DFT results

When H–P bond cleavage in adsorbed PH, leaving H* and P*, on Mo5Si3(110) with Si termination is calculated with rev-vdW-DF2 (remark: not checked against measurements), the reaction energy E_rxn, non-interacting separate adsorbates is -0.66 eV. We ran RPBE//r2SCAN+rVV10 on the ligand transfer O* + Hacac → O-H* + acac*, which hands acac to a top Si atom (originally bonded to 4 O) on amorphous SiO2 bearing 1.4 free OH groups per nm² (1.45 nm² cell) (remark: not checked against measurements; another Si also takes a fifth neighbour, which the equation doesn't show; one patch of a glass that a learned potential made; the site is in a strained three-membered ring; the surface is metastable, as it has a lower form) and found that its E_product − E_reactants, with the surface in its lowest-energy form found is -0.57 eV. We ran optB88-vdW//rev-vdW-DF2 on dissociation of adsorbed AlH(CH3)Cl into Al(CH3)Cl* and H* on Al-terminated NiAl(100) (remark: this method puts whole depositions too far uphill) and found that its reaction energy E_rxn, non-interacting separate adsorbates is -0.02 eV. We ran r2SCAN on r2SCAN+rVV10 geometries on the reaction Ge-Ge + NH3 → Ge-NH2 + H-Ge of one molecule with one Ge-Ge bond in amorphous GeSe (lowest found in a search over such bonds) (remark: the same calculation in r2SCAN+rVV10 missed its lab check on reaction energies; a learned potential made the glass) and found that its energy of reaction from the separated gas molecule and glass, negative when energetically favored is 0.61 eV. We ran rev-vdW-DF2 on the decomposition of adsorbed Rh(acac)(CO)2 to adsorbed Rh(CO)2 and adsorbed acetylacetonate on the (100) surface of rhodium (acac: acetylacetonate) (remark: this method puts whole depositions too far uphill) and found that its reaction energy E_rxn, non-interacting separate adsorbates is 0.15 eV. We ran rev-vdW-DF2 on the surface reaction SiHN(CH3)2(a) → N(CH3)2(a) + SiH(a) on (Sc,Si)-terminated ScSi(010) in the c < a < b axis convention (remark: not checked against measurements) and found that its reaction energy E_rxn, non-interacting separate adsorbates is -0.42 eV. We ran rev-vdW-DF2 on the surface reaction HCHO(a) → CH2(a) + O(a) on the N termination of ε-TaN(10-11) (remark: not checked against measurements) and found that its reaction energy E_rxn, non-interacting separate adsorbates is -1.40 eV. When the reaction In(CH3)3(g) + NH2* → NH(In(CH3)2)* + CH4(g) (exchange with a surface group; the two bonds swap partners) at a surface Al atom on (0001) surface of AlN, hydrogen-terminated away from the reaction site (H on three top atoms in four, a neighbouring Al bears H, 1.00 nm² cell) is calculated with HSE06-D3(BJ)//r2SCAN+rVV10 (remark: not checked against measurements; other bonds change too; the surface rearranged as it relaxed), the energy of the separated products relative to the separated reactants is -2.32 eV, the reaction energy from separated reactants to adsorbed products, before desorption is -2.52 eV and the energy cost of desorbing the gaseous product from the surface is 0.19 eV. We ran rev-vdW-DF2 on the reaction HCOOH* → COOH* + H* on Ir(211) precovered with 1.6 hfac per nm² (1.82 nm² cell, hfac: hexafluoroacetylacetonate) (remark: not checked against measurements) and found that its reaction energy E_rxn, non-interacting separate adsorbates is -0.79 eV. When the reaction H* + H* → H2(g) (recombinative desorption) at two neighbouring top atoms (N-H and N-H) on H-covered InN(000-1) (H on three top atoms in four, 1.30 nm² cell) is calculated with r2SCAN+rVV10 (remark: not checked against measurements), the reaction energy ΔEr to the isolated products is 4.73 eV. When the reaction Si-Si + HCl → Si-Cl + H-Si of one molecule with one Si-Si bond in a-Si:H with C_H = 10 at.% (simulation cell: H12Si108) (at one 2.29 Å bond picked as typical, with the attacked Si bonded to 1 H and 3 Si, and the leaving Si to 4 Si at angles of 103°, 113° and 123° to the bond) is calculated with rev-vdW-DF2 on r2SCAN+rVV10 geometries (remark: the same calculation in r2SCAN+rVV10 missed its lab check on reaction energies; a learned potential made the glass; other bonds change too; some cells of the glass have a lower form; the attacked bond doesn't fully break), the energy of reaction from the separated gas molecule and glass, negative when energetically favored is 0.57 eV. When Mo(NH2)(PF3)(ad) → Mo(NH)(PF3)(ad) + H(ad) on β-Mo2N(001) (Mo/N-terminated) is calculated with RPBE//rev-vdW-DF2 (remark: this method puts whole depositions too far uphill), the reaction energy E_rxn, non-interacting separate adsorbates is 0.37 eV. We ran r2SCAN+rVV10//rev-vdW-DF2 on AlH(CH3)2(ads) → Al(CH3)2(ads) + H(ads) on RuAl(110) with mixed Al/Ru termination (remark: this method puts whole depositions too far uphill; the slab's lower magnetic state isn't used) and found that its reaction energy E_rxn, non-interacting separate adsorbates is -0.13 eV. When SiH2I2* ⟶ SiH2I* + I* on a 5.1 nm⁻² F-precovered, Si-terminated IrSi(011) surface (b < a < c) (1.57 nm² cell) is calculated with RPBE//rev-vdW-DF2 (remark: not checked against measurements; it may split as it lands; a bond is so stretched that an adsorbate may be little more than its pieces; an adsorbed state may be short-lived), the reaction energy E_rxn, non-interacting separate adsorbates is -1.57 eV. We ran RPBE//rev-vdW-DF2 on the elementary step *SiH2C(CH3)(NCH3)2 → *SiHC(CH3)(NCH3)2 + *H on the Ni/Si-terminated (010) facet of NiSi in the cell setting with b < a < c (remark: not checked against measurements) and found that its reaction energy E_rxn, non-interacting separate adsorbates is -0.13 eV. When the reaction Nb-O + HCl → Nb-Cl + H-O of one molecule with one Nb-O bond in Nb2O5 (amorphous) (at one 2.09 Å bond picked for a low transition state, with the attacked Nb bonded to 5 O, and the leaving O to 2 Nb at an angle of 127° to the bond) is calculated with r2SCAN+rVV10 (remark: this method missed its lab check on reaction energies; a learned potential made the glass; other bonds change too; the search is unsure in glasses with a metal; the molecule falls apart with no barrier; the attacked bond doesn't fully break), the energy of reaction from the separated gas molecule and glass, negative when energetically favored is -1.20 eV. When the reaction TiCp2* + H* → Ti(Cp)* + CpH* on Si/Ti-terminated C54-TiSi2(131) (axes a < b < c) is calculated with r2SCAN+rVV10//rev-vdW-DF2 (remark: this method puts whole depositions too far uphill; an adsorbate's ring lies on the surface, and has nearly left its metal), the reaction energy E_rxn, non-interacting separate adsorbates is 0.60 eV. We ran rev-vdW-DF2 on the reaction Al(CH3)Cl* → AlCl* + CH3* on Al/Cu-terminated θ-CuAl2(101) (remark: this method puts whole depositions too far uphill) and found that its reaction energy E_rxn, non-interacting separate adsorbates is 0.10 eV. When the reaction HCHO* → CH2* + O* on Al-terminated Ni2Al3(10-11) is calculated with optB88-vdW//rev-vdW-DF2 (remark: not checked against measurements), the reaction energy E_rxn, non-interacting separate adsorbates is -1.75 eV. When the etch step (*Si)2(*SiH)Si• + IF5(g) → (*Si)2(*SiH)SiF + IF4(g) (the dangling bond taking F from IF5) on H-terminated Si(100)-(2×1) (one H per dimer atom) (1.18 nm² cell) is calculated with r2SCAN+rVV10 (remark: not checked against measurements; other bonds change too), the ΔE_rxn with reactants and products at infinite separation is -1.70 eV, the reaction energy from separated reactants to adsorbed products is -3.06 eV and the energy required to desorb the volatile reaction product is 1.36 eV. We ran RPBE//rev-vdW-DF2 on Cl–H bond cleavage in adsorbed HCl on Ni(111), leaving Cl* and H* (remark: not checked against measurements) and found that its reaction energy E_rxn, non-interacting separate adsorbates is -1.41 eV. We ran r2SCAN+rVV10//rev-vdW-DF2 on the reaction SiCl4* → SiCl3* + Cl* on Si-terminated tetragonal WSi2(112) precovered with 2.4 O per nm² (1.24 nm² cell) (remark: not checked against measurements; the layer rearranges into a lower form than its reference; the surface itself rearranges; the layer has a lower arrangement that the search missed) and found that its reaction energy E_rxn, non-interacting separate adsorbates is -1.64 eV. We ran rev-vdW-DF2 on Hf(NH2)F4(ads) → Hf(NH)F4(ads) + H(ads) on HfN(100) with mixed Hf/N termination (remark: this method puts whole depositions too far uphill) and found that its reaction energy E_rxn, non-interacting separate adsorbates is -0.28 eV. We ran HSE06-D3(BJ)//r2SCAN+rVV10 on the etch step (*Ge)(*GeH)2GeBr + Br2(g) → (*Ge)(*GeH)GeBr2 + *GeHBr (Br2 breaking the Ge-Ge chain bond) on Ge(110), with one H on each top Ge atom (1.36 nm² cell) (remark: not checked against measurements; a ligand bridges two atoms, which the equation doesn't show; other bonds change too) and found that its product energy with respect to the separated reactants is 0.08 eV. We ran RPBE//rev-vdW-DF2 on the dissociation of adsorbed HCOOH into adsorbed HCOO and H on PF3-precovered Ru(0001) (2.9 PF3 per nm²) (1.02 nm² cell) (remark: not checked against measurements) and found that its reaction energy E_rxn, non-interacting separate adsorbates is -0.75 eV. When the surface reaction (CH3)3CN_ad → CH3C(CH2)(CH3)N_ad + H_ad on Si-terminated MoSi2(112) (tetragonal phase) in the presence of 7.3 coadsorbed N per nm² (1.24 nm² cell) is calculated with RPBE//rev-vdW-DF2 (remark: not checked against measurements; the surface itself rearranges; an adsorbed state may be short-lived; the layer rearranges into a higher form than its reference, and a lower one may exist; the layer has a lower arrangement that the search missed; may include a further rebuilding of the surface), the reaction energy E_rxn, non-interacting separate adsorbates is -0.31 eV. We ran r2SCAN+rVV10//rev-vdW-DF2 on the reaction Zr(C2H5)Cp2Cl* → ZrCp2Cl* + C2H5* on Al-terminated D023-ZrAl3(110) (remark: this method puts whole depositions too far uphill) and found that its reaction energy E_rxn, non-interacting separate adsorbates is -0.61 eV. When the reaction Si-O + H2S → Si-SH + H-O of one molecule with one Si-O bond in a-SiOC (9 at.% C, H-free, Si42C10O64 supercell) (at one 1.66 Å bond picked as typical, with the attacked Si bonded to 3 O and 1 C, and the leaving O to 2 Si at an angle of 129° to the bond) is calculated with r2SCAN on r2SCAN+rVV10 geometries (remark: the same calculation in r2SCAN+rVV10 missed its lab check on reaction energies; the glass is a bond-switching model; other bonds change too), the energy of reaction from the separated gas molecule and glass, negative when energetically favored is 2.17 eV. When the reaction Al(CH3)3* → Al(CH3)2* + CH3* on Al-terminated γ-TiAl(110) precovered with 4.4 N(CH3)2 per nm² (1.37 nm² cell) is calculated with rev-vdW-DF2 (remark: this method puts whole depositions too far uphill; an adsorbed state may be short-lived; it may split as it lands; the layer rearranges into a higher form than its reference, and a lower one may exist), the reaction energy E_rxn, non-interacting separate adsorbates is 0.05 eV. When the etch step (*Ge)GeF3 → *GeF + GeF2(g) (GeF2 leaving; once the site has reacted with 2 F2) on Si0.5Ge0.5(100) (2×1) reconstruction with one F on each atom of the dimers (1.22 nm² cell) is calculated with HSE06-D3(BJ)//r2SCAN+rVV10 (remark: r2SCAN+rVV10 missed its lab check on desorption; one random arrangement of the alloy; other bonds change too), the overall reaction energy to the desorbed products is 1.49 eV and the desorption energy of the gaseous reaction product is 0.69 eV. When isomerization of the cyclic adsorbate cyclo[CCCHCHCH]* to ring-opened CCHCHCHC* on Pt(111) is calculated with rev-vdW-DF2 (remark: not checked against measurements), the reaction energy E_rxn, non-interacting separate adsorbates is -1.36 eV. When the reaction PF2* → PF* + F* on Co/Si-terminated CoSi2(110) is calculated with RPBE//rev-vdW-DF2 (remark: not checked against measurements), the reaction energy E_rxn, non-interacting separate adsorbates is -0.52 eV.